Simulation summary

LaN2Ni2 [I-4m2, #119], element: Ni; r²SCAN, initial state alone; mean initial-state EB(Ni 2p3/2) 853.03 eV; maximum Ni 2p3/2 BE difference between sites (initial-state estimate) 0.00 eV
LaNNi [P42/mmc, #131], element: Ni; r²SCAN, initial state alone; mean initial-state EB(Ni 2p3/2) 852.75 eV; maximum Ni 2p3/2 BE difference between sites (initial-state estimate) 0.00 eV